Simulation summary

reduced-density amorphous InGaZnO₄ (ρ = 5.53 g cm⁻³), In atom (with a share of the trapped electrons; neighbours O at 2.14, 2.20, 2.20 and 2.47 Å; nearest metal Ga at 2.60 Å; 1.71 Å from the defect) at an O vacancy (charge 0; the missing O was bonded to 1 In and 2 Ga; nearest metals Ga at 1.5 Å, In at 1.7 Å, Ga at 2.5 Å, Zn at 3.3 Å and In at 3.4 Å)
functional: r²SCAN
remark: not checked against measurements; a learned potential made the glass; with the core hole its sign may differ
initial-state In 1s core-level shift (CLS) from the mean In binding energy in the defect-free film: 0.23 eV
initial-state In 1s core-level shift (CLS) from the same atom's binding energy in the pristine structure: -0.16 eV